DFT results

Cs3Al2H3F6 (P63/m) / PBEsol's harmonic phonons / fixed-lattice zero-point renormalisation (ZPR) of the bandgap -1095 meV / electron–phonon renormalisation of the band gap at 300 K without thermal expansion -1532 meV